Calculated properties

transition-state theory on HSE06-D3(BJ)//r2SCAN+rVV10 run on H-covered Si(001)-2×1, reaction H* + H* → H2(g) (recombinative desorption) with one atom from each of two neighbouring top atoms that aren't dimerised (SiH-H and GeH-H), 2.36 nm² cell (remark: r2SCAN+rVV10 missed its lab check on barriers; a lower path may exist) finished: log10 of the rate constant of crossing the barrier in s⁻¹ (400 °C) = -4.0, log10 of the rate constant of crossing the barrier in s⁻¹ (600 °C) = 0.0, log10 of the rate constant of crossing the barrier in s⁻¹ (800 °C) = 2.5, log10 of the rate constant of crossing the barrier in s⁻¹ (1000 °C) = 4.3
transition-state theory on r2SCAN+rVV10 run on low-cristobalite SiO2(101) with 4.9 single silanol groups per square nanometre, reaction Hf-O-H* + GaMe3 → Hf-O-GaMe2* + CH4 (next cycle's ligand exchange; following O-H* + HfCl4 → O-HfCl3* + HCl and then O-HfCl3* + H2O → O-HfCl2(OH)* + HCl and then O-HfCl2(OH)* + H2O → O-HfCl(OH)2* + HCl and then O-HfCl(OH)2* + H2O → O-Hf(OH)3* + HCl; the grafted Hf is bonded to one O and one OH of the surface), 1.63 nm² cell (remark: this method missed its lab check on barriers) finished: log10 of the rate constant of crossing the barrier in s⁻¹ (from the adsorbed state, 300 °C) = 6.2, log10 of the rate constant of crossing the barrier in s⁻¹ (from the adsorbed state, 400 °C) = 7.1